{"formula": "BeSi30N40", "sg": "Pm", "xc": "DFT-r2SCAN", "V/N [Å3/atom]": 10.3}
{"formula": "V16GaMg30CuO72", "sg": "P3", "xc": "DFT-HSE06", "calculated VBM–CBM gap [eV]": 2.06}
{"formula": "AuPtSe4(001) slab", "sg": "P2/m", "xc": "r2SCAN+D4", "surface energy γ [J/m2]": 0.22}
{"formula": "mullite-type Ga4Bi2O9", "xc": "r2SCANh", "total magnetic moment per atom [Bohr magnetons per atom]": 0.00}
{"formula": "MoTi4B2HTe", "sg": "P4/mbm", "xc": "DFT-r2SCAN", "shear modulus μ [GPa]": 89, "Young's modulus E [GPa]": 226}
{"formula": "V5O6", "sg": "C2/m", "xc": "DFT-HSE06", "V/N [Å3/atom]": 10.1}
{"formula": "Nb6Sr3F20", "sg": "P-3c1", "xc": "DD-r2SCANH with spin-orbit coupling", "DD-r²SCANH E_g(min. direct) − E_g(fundamental) [eV]": 0.00}
{"formula": "Ti3Re2AuHg", "sg": "I4mm", "xc": "DFT-r2SCAN", "bulk modulus B_0 [GPa]": 179}
{"formula": "magnesium telluride (MgTe)", "sg": "Fm-3m", "case": "(100) slab", "xc": "r2SCAN+rVV10", "surface energy γ [J/m2]": 0.41}
{"formula": "ReCaKO5", "sg": "Cmcm", "xc": "DFT-r2SCAN", "V/N [Å3/atom]": 15.6}
{"formula": "Li2LuYTe4", "sg": "P2/m", "case": "(001) surface", "xc": "r2SCAN+rVV10", "surface energy γ [J/m2]": 0.51}
{"formula": "Cu13O7", "sg": "P-1", "xc": "r2SCAN+U+rVV10", "shear modulus μ [GPa]": 6, "Young's modulus E [GPa]": 18}